With Boltzmann equation in r2SCAN, with Mg's mass set to 112.4, we obtain for MgBe2Te3 in Cc, no. 9 (temperature: 300, mass of: Mg, mass: 112.4) an off-diagonal share of the phonon thermal conductivity at 300 K from r2SCAN Boltzmann transport with one atomic species assigned a different mass of 1.19 %, a four-phonon contribution to the total scattering rate of heat-carrying phonons at 300 K with one element's mass modified (BTE, r2SCAN) of 6.6 %, a mean free path above which phonons carry half of the heat at 300 K (Boltzmann transport equation, r²SCAN, altered mass for one element) of 160.5 nm, a r2SCAN phonon thermal conductivity in the a direction at 300 K from Boltzmann transport theory with one element's mass artificially altered of 8.33 W/mK, a b-axis lattice thermal conductivity at 300 K (BTE, r2SCAN) with the atomic mass of one element changed of 7.83 W/mK and a κL along c at 300 K (r2SCAN BTE, mass of one atomic species changed) of 8.38 W/mK. Calculations on AgCuMgSiTe4(1 0 2) surface in I-4, no. 82 with r2SCAN+rVV10 yield a surface energy per unit area of 0.47 J m-2. Calculations on Zr3SnN in Pm-3m with r²SCAN (remark: the magnetic order is undecided) yield a total magnetic moment per atom of 0.38 μ_B/atom. Calculations on Sc2SiO5 in P-1, no. 2 with r²SCAN yield a shear modulus of elasticity of 79 GPa and a modulus of elasticity in tension of 200 GPa. With r²SCAN, we obtain for AgZn2InTe4(1 0 3) surface in I-4, no. 82 a surface energy per unit area of 0.37 J m-2. With r2SCAN+rVV10, we obtain for Sc3SbTe3(1 1 0) surface in Pm-3m, no. 221 an electron work function of 4.48 eV. Calculations on NiZnAl4 in P4/mcc, no. 124 with r²SCAN yield a mass per unit volume of 4.36 g cm⁻³, an energy relative to competing phases of 49 meV/atom, an E_coh per atom of 3.64 eV/atom and a DOS(EF) of 0.33 per eV per atom. With r²SCAN, we obtain for BaAu4Ga4 in P42/nmc, no. 137 a mass per unit volume of 10.66 g cm⁻³, an energy relative to competing phases of 4 meV/atom, an E_coh per atom of 3.47 eV/atom and a DOS(EF) of 0.40 per eV per atom.